First-principles data

W in Im-3m, Cu on W's site at the top of the slip by 1/2[1-11] on (110) by RPBE on r2SCAN geometries (remark: not checked against measurements; the reference site may not be converged) → ΔE_seg (site adjacent to the fault plane, nearest position, negative = segregation favored) -0.804 eV
gaseous Cr(acac)3, acac: acetylacetonato by PBE0-D3(BJ) → molecular dipole moment 0.08 D, HOMO energy, E_HOMO -6.20 eV, calculated HOMO/LUMO gap, ΔEH-L 4.69 eV, vibrational zero-point energy 895.6 kJ mol⁻¹, standard molar entropy S°_m(298 K) 705 J/(mol K), harmonic wavenumber of the strongest infrared band 1648 cm-1